Simulation summary

* bare Pt(111), Si atom (bonded to 2 N and 2 C) of intact adsorbed SiMe2(NMe2)2, coverage 0.94 per nm²: RPBE ΔSCF on r2SCAN+rVV10 geometries (remark: not checked against measurements) core-level Si 2p3/2 binding-energy shift (relative to Si bonded to 2 N and 2 C in gaseous SiMe2(NMe2)2, after adding the adsorbate-free surface's work function) 1.25 eV